Simulation summary

1. nickel trialuminide (#47): HSE (remark: doubtful) average electron speed at the Fermi level 9.710 10⁵ m/s
2. Ba2IrCu (#160): optB88-vdW (remark: doubtful) average electron speed at the Fermi level 2.653 10⁵ m/s
3. anti-CdI2-type tantalum hemicarbide, +1.6% biaxial strain in the (11-20) plane, other dimensions held: LDA (remark: doubtful) average electron speed at the Fermi level 3.803 10⁵ m/s
4. Zr2NbAu (#123): r2SCAN+SOC (remark: doubtful) average electron speed at the Fermi level 3.802 10⁵ m/s
5. CaNiLiGa (#160), on the lattice of SrNiLiGa: rSCAN (remark: doubtful) average electron speed at the Fermi level 4.483 10⁵ m/s
6. Pd2AgZn (P4/mmm): HSE (remark: doubtful) average electron speed at the Fermi level 11.61 10⁵ m/s
7. L12 Pt3Ag (#221): optB88-vdW average electron speed at the Fermi level 4.024 10⁵ m/s
8. YRhC2 (#38): LDA (remark: doubtful) average electron speed at the Fermi level 3.562 10⁵ m/s
9. hcp Ba (P63/mmc), started as hcp: r²SCAN (remark: doubtful) average electron speed at the Fermi level 2.397 10⁵ m/s
10. NiAs-type titanium monoselenide, +2% biaxial strain in the (11-20) plane: HSE (remark: doubtful) average electron speed at the Fermi level 3.359 10⁵ m/s
11. BaCuGe2 (#166): AM05 average electron speed at the Fermi level 6.324 10⁵ m/s
12. SrYAg2 (P4/mmm): TPSS average electron speed at the Fermi level 4.402 10⁵ m/s
13. ordered Nb0.5Ta0.5Al (#65): GGA-PBEsol (remark: doubtful) average electron speed at the Fermi level 4.680 10⁵ m/s
14. HfPtCu2 (#123): GGA-PBEsol (remark: doubtful) average electron speed at the Fermi level 3.033 10⁵ m/s
15. MgTi2Zr (#99): GGA-PBEsol (remark: doubtful) average electron speed at the Fermi level 2.193 10⁵ m/s
16. AuIn (#141): GGA-PBEsol (remark: doubtful) average electron speed at the Fermi level 9.906 10⁵ m/s